Simulation summary

According to PET-OMat-S (machine-learned potential), Pd4In3Sn3 in P2/c has a formation energy of -0.41 eV atom⁻¹.
At the PBEsol0 level, 6H-ZnS (under biaxial strain of +2% in the (10-10) plane) shows a computed smallest direct gap of 3.616 eV. As measured, unstrained ZnS (6H, P63mc) has a band gap of 3.84 eV.
According to r²SCAN, MgCN2 in R-3m (-3% axial strain in the [0001] direction) has an effective mass of electrons of 0.97 m0.
According to r2SCAN+D3(BJ)-ATM+SOC, LaAu4Zn3 in P4/mmm (remark: doubtful: it includes the strain energy of another functional's geometry) has a formation energy of -0.41 eV atom⁻¹.
According to HSE, Y5ScIr3Pd3 in Imm2 has a computed bandgap of 0.00 eV.
At the PET-OMat-S (machine-learned potential) level, MnFe6Pt in Pmm2 (remark: without LO-TO splitting) shows a maximum zone-center phonon frequency (no LO-TO splitting) of 292 cm^-1.
At the r2SCAN+rVV10 level, PdTeO3 in P2_1/m shows an effective mass of electrons of 0.64 m0.
At the PET-OMAD-S (machine-learned potential) level, spinel MgTi2O4 (+2.4% axial strain in the [111] direction) shows a cell volume per atom of 10.8 A^3/atom.
At the PBEsol+D3(BJ) level, SrGa2 in P6/mmm (+4.5% axial strain in the [1-100] direction) shows a cell volume per atom of 24.7 A^3/atom.
According to GGA-PBEsol, RbKCu4Cl4I2 in Pm (under biaxial strain of +3% in the (100) plane) has a computed bandgap of 1.98 eV.
According to rev-vdW-DF2, WPd in P4/nmm has a formation energy of 0.12 eV atom⁻¹.
According to rev-vdW-DF2, W4SeTe7 in P3m1 has a formation energy of -0.10 eV atom⁻¹.
According to GGA-PBEsol, Mg2HgZnS4 in Cm (+3% biaxial strain in (010), no Poisson relaxation) has a median of the optical transition energies of 5.505 eV, a strain energy Es of 16.22 meV per atom and a direction-averaged in-plane stress σip (positive for tension) of 3.833 GPa.
At the GGA-PBEsol level, CaBi2NbO6 in R3 shows a cell volume per atom of 14.1 A^3/atom.
According to BEEF-vdW, C10H4Cl5NO2S in P-1 (-2% axial strain in the [001] direction) has a strain energy Es of 0.240 meV per atom and an axial stress under uniaxial loading (tensile positive) of -0.177 GPa.
According to GGA-PBEsol, Nb3Ir in Pm-3n (under biaxial strain of +2.4% in the (111) plane) has a DOS within ~0.2 eV of EF of 0.699 states/eV per atom, a strain energy Es of 19.30 meV per atom and a direction-averaged in-plane stress σip (positive for tension) of 7.582 GPa.